DFT results

formula; symmetry; system; theory; remark; result
orthorhombic Cd3PbSeTe3; Pmm2, orthorhombic; (001) biaxial strain, ε = +0.5%; DFT (PBEsol); doubtful; orientationally averaged effective hole mass (harmonic average) 0.804 m_0
C14N2H6SeO; P1; -; rVV10; -; V/N 10.4 A^3/atom
orthorhombic Ga2Ru3B2; Cmmm, orthorhombic; uniaxially strained by +3.6% along [001], zero transverse strain; optPBE-vdW; -; calculated band gap Eg 0.00 eV
Mo3Ru4Zn; R-3m; -; optB86b-vdW; -; density of states within about 0.2 eV of the Fermi energy 1.095 states/eV per atom
orthorhombic SbAl2NAs2; Imm2, orthorhombic; -; HSEsol; -; calculated band gap Eg 0.00 eV
rhombohedral CuNi5Sb2; R-3m, rhombohedral; R-3m atomic arrangement with 100% mixed pairs; DFT (PBEsol); -; V/N 12.7 A^3/atom
rhombohedral AlCdAsTe; R3m, rhombohedral; -; DFT (LDA); -; B0 60 GPa
trigonal InLi6Ba2; P-3m1, trigonal; uniaxially strained by +3% along [0001], zero transverse strain; DFT (LDA); -; calculated band gap Eg 0.00 eV